Simulation summary

## a free-standing (112) film of 8 cation layers cut from tetragonal (P42/nmc) Hf0.5Zr0.5O2, indexed on a 3.6 × 3.6 × 5.2 Å cell, Hf and Zr in alternate planes, with 1 × (O replaced by NH) on each face per 37 Å² cell
one-shot HSE06 on r2SCAN+rVV10 orbitals and geometries results
remark: not checked against measurements; it may have no barrier to the lower form; only metastable
surface energy (mean of both faces, relative to the crystal and free NH3 and H2O at 0 K): 1.99 J/m²
energy relative to the bulk monoclinic (P21/c) phase and free NH3 and H2O at 0 K: 694.2 meV per cation